DFT results

[vdW-DF-C09] La2SnBr2 in P-3m1: bulk modulus B = 31 GPa
[PET-OMat-S (machine-learned potential)] Ti2TaMoRh2 in P4mm, on the lattice of Ti2TaMoCu2: bulk modulus B = 206 GPa
[MACE-MPA-0 (machine-learned potential)] KAgMnCl6 in P312: bulk modulus B = 11 GPa
[PBEsol] CuGaCl4 in I-4: bulk modulus B = 8 GPa
[PBEsol] Ti4IrRh3As4 in P-43m: bulk modulus B = 176 GPa
[r2SCAN] Pd3Au in Cmmm: bulk modulus B = 177 GPa
[PET-OMat-S (machine-learned potential)] TiPd3Au2 in Cmmm: bulk modulus B = 158 GPa
[optPBE-vdW] LiTiCoSn in F-43m: bulk modulus B = 118 GPa
[EAM (force field)] CoCuAl in F-43m: bulk modulus B = 113 GPa
[MACE-MPA-0 (machine-learned potential)] La2Fe4RhB4 in Fmmm: bulk modulus B = 150 GPa
[SevenNet-0+D3(BJ) (machine-learned potential)] In5Al2P5As2 in Imm2: bulk modulus B = 67 GPa
[PBEsol] Ba2SrSb2 in P-3m1: bulk modulus B = 29 GPa
[MACE-MPA-0 (machine-learned potential)] Mg7Se5Te2 in R3m: bulk modulus B = 46 GPa
[PET-OMAD-S (machine-learned potential)] BeHgZnCdS4 in Cm: bulk modulus B = 70 GPa
[r2SCAN] Ta4FeCu3 in P4/mmm: bulk modulus B = 201 GPa
[MACE-MPA-0 (machine-learned potential)] BaCuTeO6 in P312: bulk modulus B = 80 GPa
[PBEsol] Cd3Zn2STe4 in Cm: bulk modulus B = 48 GPa
[r2SCAN] Fe7Ga3 in C2/m: bulk modulus B = 146 GPa
[PBEsol] ScMnNS in P4/mmm: bulk modulus B = 123 GPa
[PET-OMat-S (machine-learned potential)] PtNi5Si6 in Pmm2 (remark: doubtful): bulk modulus B = 172 GPa
[MACE-MPA-0 (machine-learned potential)] AuCu2Al in P4/mmm: bulk modulus B = 141 GPa
[HSE06] Ru2NiSnSi2 in P4/mmm, on the lattice of Ru2NiGeSi2 (remark: doubtful: a control may not isolate what it is meant to, or may not be quite as described): bulk modulus B = 320 GPa
[r2SCAN] Ir3GaC in Pm-3m: bulk modulus B = 277 GPa
[r2SCAN] LiNbRhTl in F-43m: bulk modulus B = 147 GPa
[PET-OMAD-S (machine-learned potential)] W2AlInSe8 in Cm: bulk modulus B = 59 GPa
[PET-OMat-S (machine-learned potential)] Ir4ZnGa3 in R-3m: bulk modulus B = 213 GPa
[SevenNet-0 (machine-learned potential)] SrCd3Al2 in P6/mmm: bulk modulus B = 48 GPa
[r2SCAN] Mg4MnPd5 in P4/mmm (remark: not the ground state): bulk modulus B = 109 GPa
[PBEsol] MgY2 in I4/mmm, on the lattice of MgLa2: bulk modulus B = 29 GPa
[PBEsol] ScAgGe2 in P4/nmm: bulk modulus B = 95 GPa
[rVV10] C6H6Te6 in P21/c: bulk modulus B = 14 GPa
[PBEsol] CrMo3 in Fm-3m, at 5 GPa: bulk modulus B = 296 GPa